Calculated properties

Task: estimate the GGA-PBE result for CdSeO3 (space group Pnma).
Answer: calculated band gap 3.33 eV

Task: estimate the GGA-PBE result for ordered Si0.5Ge0.25Sn0.25 (space group P3m1) (at 4 GPa).
Answer: lattice constant a 4.030 Å, lattice constant c 6.677 Å, density 4.376 g/cm³, mean distance to the nearest neighbour 2.409 Å, shortest distance from Si to its first shell of neighbours 2.337 Å and longest distance from Si to its first shell of neighbours 2.521 Å

Task: estimate the HSE06@PBE result for Ta3NbN4O4 (space group Cm) (-3% biaxial strain in the (100) plane).
Answer: calculated smallest direct gap 3.634 eV

Task: estimate the r²SCAN result for ordered Hf0.25Zr0.5Ti0.25Si (space group Pm) (+3% biaxial strain in the (001) plane).
Answer: calculated band gap 0.00 eV